Vanadium on the Hf site in Hf<sub>3</sub>GeO<sub>8</sub> (I-42m, No. 121) (4d site at (0, 0.5, 0.25), at the chemical potential limit giving the lowest defect formation energy) was studied in r2SCAN with HSE06 band edges, where its formation energy for E<sub>F</sub> in the middle of the band gap equals 0.41 eV.